* SnSc2Te4 (F222): GGA-PBEsol (remark: doubtful: it relaxed to a cell whose proportions differ from the given one's by over 8%) V/N 30.0 Å³/atom